Computed values

Ca3Ni4Si4 [#71] by r²SCAN → ΔE_f -0.58 eV atom⁻¹
Bi3SbS6 [#11] by r²SCAN → ΔE_f -0.40 eV atom⁻¹
FeCo6Ga3 [#160] by r²SCAN → area-weighted mean surface energy from the Wulff construction 2.04 J/m^2, flatness of the Wulff construction 1.09, elongation of the Wulff shape 1, Wadell sphericity of the Wulff polyhedron 0.94, 5 nm particle formation energy 0.012 eV atom⁻¹
NiPd3Si4 [#11] by r²SCAN → V/N 14.1 Å³ per atom